Calculated properties

crystal & theory & result \\
\hline
MgF2(100) with a Ru(0001) overlayer & r²SCAN+rVV10 with HSE06 band edges & n-type SBH 3.23 eV \\
TiN(001) on Sn-ended Zr2SnC(0001) (211 MAX structure) & r²SCAN+rVV10 & work of separation (WoS) 1.87 J m-2; work of adhesion (lesser of the work of separation and twice the metal surface energy) 1.87 J m-2; equilibrium contact angle 87 °; interfacial separation 2.92 Å \\
cubic MgRh2O4(111)/trigonal HfS2(0001) & r²SCAN+rVV10 & work of interfacial separation 1.10 J m-2; minimum atom–atom distance between film and substrate 2.32 Å; interface dipole potential step ΔV -1.17 eV \\
Sb(0001) on Si-ended RuSi(111) (caesium chloride structure) & r²SCAN+rVV10 & work of separation (WoS) 0.70 J m-2; equilibrium contact angle 0 °; interfacial separation 2.30 Å \\